Computed values

* AgPd₄Sc₃ in R-3m, #166: DFT (r2SCAN) density of states within about 0.4 eV of the Fermi level 0.566 states/eV per atom